1. La4SeS3Cl4 (space group Pm): DFT (r2SCAN) εs 20.3
2. CsRb2MgBr5 (space group Immm), (100) biaxial strain, ε∥ = +1.5%, ε⊥ = 0: DFT (r2SCAN) εs 7.2
3. YSbO4 (space group I41/a): r2SCAN+D3(BJ) εs 25.4
4. Cs2KInCl6 (space group R-3): DFT-PBEsol εs 8.1